Computed values

the second intermediate in the aqueous cleavage of the In-O bond of In(OH)F(H2O)-OIn(OH)2(H2O) (a cluster model of In2O3) by HF2⁻ (3 further explicit waters, etchant at 1 mol/L, a path on which the metal first binds the new group; at this point: with the bond whole and a new group other than water on the metal) was studied in B3LYP-D4/C-PCM, where its In-O distance (bond to the leaving group) equals 2.162 Å. Within B3LYP-D4/C-PCM, the second transition state of In-O bond breaking during aqueous etching of In$_2$O$_3$ with H$_3$PO$_4$ (modeled by the In(OH)$_2$(H$_2$O)-OIn(OH)$_2$(H$_2$O) cluster) (3 further explicit waters, etchant at 1 mol/L, a path on which the metal first binds the new group; at this point: In-O forms and H transfer) is found to have a In-O distance (bond to the leaving group) of 2.205 Å, a magnitude of the imaginary frequency of 545 cm-1, a In-O distance (forming bond) of 2.400 Å and an angle between the forming bond and the bond to the leaving group of 89 degrees. Within B3LYP-D4/C-PCM, the second intermediate in the aqueous cleavage of the In-O bond of In(OH)2(H2O)-OZn(OH)(H2O)2 (a cluster model of an oxide of In, Ga, Zn or Sn, such as IGZO or ITO) by F⁻ (3 further explicit waters, etchant at 1 mol/L, a path on which the metal first binds the new group; at this point: with the bond whole and a new group other than water on the metal) is found to have a In-O distance (bond to the leaving group) of 2.478 Å, a In-F distance (new bond) of 2.105 Å and an angle between the new bond and the bond to the leaving group of 174 degrees.